First-principles data

Calculations on GdMnSi in P4/nmm with PBEsol yield a resistivity at 300 K (a) of 120 μΩ cm and a resistivity at 300 K (c) of 71 μΩ cm. Calculations on La3Ru in No. 62 with r2SCAN yield a resistivity at 300 K (a) of 360 μΩ cm, a resistivity at 300 K (b) of 390 μΩ cm and a resistivity at 300 K (c) of 430 μΩ cm. With PBEsol + spin-orbit coupling, we obtain for NiCuAuZn in Pmmm a resistivity at 300 K (a) of 4.6 μΩ cm, a resistivity at 300 K (b) of 5.5 μΩ cm and a resistivity at 300 K (c) of 11 μΩ cm. Calculations on Fe3Ga2 in R-3m with PBEsol yield a resistivity at 300 K (a) of 37 μΩ cm and a resistivity at 300 K (c) of 24 μΩ cm. With r2SCAN, we obtain for CaNiGe in No. 129 a resistivity at 300 K (a) of 28 μΩ cm and a resistivity at 300 K (c) of 68 μΩ cm. Calculations on Pd6AlSe2 in No. 107 with r2SCAN yield a resistivity at 300 K (a) of 65 μΩ cm and a resistivity at 300 K (c) of 150 μΩ cm. Calculations on ZrTe4 in No. 124 with r2SCAN yield a resistivity at 300 K (a) of 81 μΩ cm and a resistivity at 300 K (c) of 120 μΩ cm. With r2SCAN, we obtain for Pd6Sn2As in No. 189 a resistivity at 300 K (a) of 16 μΩ cm and a resistivity at 300 K (c) of 16 μΩ cm.